Relaxed structures from a DFT study of the gas-phase ligand exchange WBr5 + AlCl3 → WBr4Cl + AlBrCl2

They can include metastable forms and fragments. Learned potentials proposed many of the starting structures.

The products' complex (1 Al, 5 Br, 3 Cl and 1 W atoms, doublet), relaxed in ωB97X-D3(BJ):
10
pbc="F F F"
W 0.541 -1.271 0.231
Br -1.743 -0.251 -0.696
Br -0.292 -3.476 -0.156
Br 2.65 -2.002 1.081
Br 1.285 1.267 0.573
Br -0.507 -0.968 2.366
Al -0.802 1.909 -0.369
Cl -1.914 2.918 1.078
Cl 1.239 -0.901 -1.876
Cl -0.457 2.775 -2.233

An intermediate (1 Al, 5 Br, 3 Cl and 1 W atoms, doublet), relaxed in ωB97X-D3(BJ):
10
pbc="F F F"
W -1.376 0.037 0.041
Br -3.112 -1.189 -1.037
Br 0.477 -1.395 -1.238
Br -0.991 1.595 -1.74
Br -2.859 1.434 1.284
Br -0.974 -1.543 1.799
Al 2.047 -0.052 -0.056
Cl 3.068 1.147 -1.422
Cl 0.626 1.222 1.083
Cl 3.094 -1.257 1.285
